β-Si3N4 (P63/m), interstitial Pt, charge +1, spin 1/2, about Ci symmetry, nucleus: Si with 4 N at 1.73 to 1.74 Å, 5.65 Å from the atom with the most spin, mean of 2 alike by HSE => local spin population from Voronoi analysis 0.000 electrons
diamond cubic Si (Fd-3m), vacancy of Si next to a vacancy of Si, charge +1, spin 1/2, about C2h symmetry, nucleus: Si with 3 Si at 2.33 to 2.34 Å, with the most spin, mean of 2 alike by PBEsol on HSE06 geometries (remark: the ground state is unsure; not the lowest state that a search found) => local spin population from Voronoi analysis 0.255 electrons
α-quartz silica (No. 154), As_Si defect, charge 0, spin 1/2, about C2 symmetry, nucleus: Si with 4 O at 1.60 to 1.62 Å, 4.55 Å from the atom with the most spin, mean of 2 alike by r²SCAN on HSE06 geometries (remark: this charge is never the stable one) => local spin population from Voronoi analysis 0.000 electrons
4H-silicon carbide, Fe_Si defect, 4H polytype, charge +2, spin 1, on the hexagonal site of Si, about C3v symmetry, nucleus: Si with 4 C at 1.88 to 1.89 Å, 5.33 Å from the atom with the most spin, mean of 9 alike by DD-PBE0 on HSE06 geometries (remark: may be spin-contaminated) => local spin population from Voronoi analysis 0.001 electrons
monoclinic hafnium oxide (No. 14), Mn_Hf defect, charge 0, spin 3/2, about C1 symmetry, nucleus: Hf with 7 O at 2.05 to 2.27 Å, 3.29 Å from the atom with the most spin by r²SCAN on HSE06 geometries => local spin population from Voronoi analysis 0.005 electrons
zinc-blende SiGe (F-43m), interstitial Fe, an ordered alloy, charge +1, spin 3/2, about C3v symmetry, nucleus: Ge with 4 Si at 2.38 to 2.40 Å, 4.89 Å from the atom with the most spin by HSE => local spin population from Voronoi analysis 0.019 electrons, N_s↑ − N_s↓ in the atom's PAW sphere 0.002 electrons, net p-electron spin within the atom's projector augmented-wave sphere 0.013 electrons